Simulation summary

the reaction Ru(acac)3* + O* → Ru(acac)2* + CH3C(O)2CHC(CH3)O* on Ru(10-11) (acac: acetylacetonate) was studied in optB88-vdW//rev-vdW-DF2 (remark: the same calculation in rev-vdW-DF2 missed its lab check; close to its periodic image, so may depend on the cell's size; the saddle is only one stage's, and another may be higher; the barrier may be far too high, as the path may not begin at the reactant's lowest pose; DFT didn't follow the whole path), where its energy barrier measured from the isolated adsorbed reactants equals 1.78 eV.

CCCH<sub>2</sub>CHC(O)O* + O* -> CCCH<sub>2</sub>CC(O)O* + OH* on Ir (100) was studied in optB88-vdW//rev-vdW-DF2 (remark: the same calculation in rev-vdW-DF2 missed its lab check), where its energy barrier measured from the isolated adsorbed reactants equals 1.29 eV.

the Langmuir–Hinshelwood step MoF<sub>5</sub>* + Si* → MoF<sub>4</sub>* + SiF* on the (110) surface of Mo precovered with 10.7 Si per nm² (1.12 nm² cell) was studied in RPBE//rev-vdW-DF2 (remark: a ligand has nearly left the adsorbed molecule; an adsorbed state may be short-lived; the surface itself rearranges; the path may rise further; only an estimate, as no saddle converged), where its energy barrier measured from the isolated adsorbed reactants equals 1.38 eV.

the reaction Cu(hfac)2* + H* → Cu(hfac)* + Hhfac* on Al/Cu-terminated θ-CuAl2(101) (Hhfac: hexafluoroacetylacetone (enol), hfac: hexafluoroacetylacetonate) was studied in RPBE//rev-vdW-DF2 (remark: a bond is so stretched that an adsorbate may be little more than its pieces; the barrier may be far too high, as the path may not begin at the reactant's lowest pose; only an estimate, as no saddle converged), where its energy barrier measured from the isolated adsorbed reactants equals 1.26 eV.

the step HI* + Cl* → HCl* + I* on Rh(111) with a preadsorbed Cl coverage of 6.0 nm⁻² (1.01 nm² cell) was studied in optB88-vdW//rev-vdW-DF2 (remark: the same calculation in rev-vdW-DF2 missed its lab check on clean surfaces' barriers; the barrier may be too low, as DFT didn't follow the whole path; DFT didn't follow the whole path), where its energy barrier measured from the isolated adsorbed reactants equals 0.62 eV and its reverse barrier referenced to the products adsorbed separately equals 1.21 eV.

Within r2SCAN+rVV10//rev-vdW-DF2, adsorbed RuF5 reacting with adsorbed H to give adsorbed RuF4 plus adsorbed HF on the Al-terminated (100) surface of RuAl precovered with 14.9 H per nm² (1.07 nm² surface supercell) (remark: the same calculation in rev-vdW-DF2 missed its lab check on clean surfaces' barriers; the layer rearranges into a higher form than its reference, and a lower one may exist; only an estimate, as no saddle converged) is found to have an energy barrier measured from the isolated adsorbed reactants of 3.29 eV.

Within r2SCAN+rVV10//rev-vdW-DF2, the reaction Cu(C2H5)* + H* → Cu* + C2H6* on Al/Cu-terminated η2-CuAl(001) (axes b < c < a) (remark: the same calculation in rev-vdW-DF2 missed its lab check; a lower minimum lies just before the saddle) is found to have an energy barrier measured from the isolated adsorbed reactants of 1.06 eV.

Al(CH<sub>3</sub>CH(CH<sub>2</sub>)CH<sub>3</sub>)2* + NiCl<sub>2</sub>* → Al(CH<sub>3</sub>CH(CH<sub>2</sub>)CH<sub>3</sub>)2Cl* + NiCl* on the Al-terminated NiAl(100) surface was studied in RPBE//rev-vdW-DF2, where its energy barrier measured from the isolated adsorbed reactants equals 0.59 eV.

the reaction Ni(tmeda)Cl2* + Al* → Ni(tmeda)Cl* + AlCl* on Al-terminated Ni2Al3(10-11) (tmeda: tetramethylethylenediamine) was studied in rev-vdW-DF2 (remark: this method missed its lab check; the barrier may be too low, as DFT didn't follow the whole path), where its energy barrier measured from the isolated adsorbed reactants equals 0.53 eV.